DFT results

[HISS] an In dangling bond (backed by two P and one O) with added Cl near the interface of HfO2 on In-terminated InP(001), 1.0 Å into the InP from interface 2, the lower cation-terminated (001) face of InP against HfO2 (remark: one site in one model; the carrier is trapped on other atoms nearby; the site was built around H, so may be tight; a lower structure may be missing; the passivant also bonds to other atoms; not checked against measurements): binding energy of Cl relative to a free Cl atom (positive if bound), charge state 0 before and after binding = 3.65 eV
[hybrid DFT (HSE06)] O vacancy with added Cl near the interface of monoclinic HfO₂(001) on amorphous SiO₂, at a depth of 0.2 Å in monoclinic HfO₂ from interface 1 (remark: one site in one model; the defect moves or rebonds away from this site; includes a wider rearrangement of the stack; its depth differs with its charge; not checked against measurements): binding energy of Cl relative to a free Cl atom (positive if bound), charge state +1 before and after binding = 4.75 eV, binding energy of Cl relative to a free Cl atom (positive if bound), charge state 0 before and after binding = 2.61 eV, binding energy of Cl relative to a free Cl atom (positive if bound), charge state -1 before and after binding = 3.97 eV, binding energy (positive if bound) relative to a free Cl atom (Fermi level at the VBM of monoclinic HfO2) = -1.66 eV, binding energy (positive if bound) relative to a free Cl atom (Fermi level at mid-gap of monoclinic HfO2) = 1.18 eV, binding energy (positive if bound) relative to a free Cl atom (Fermi level at the CBM of monoclinic HfO2) = 3.86 eV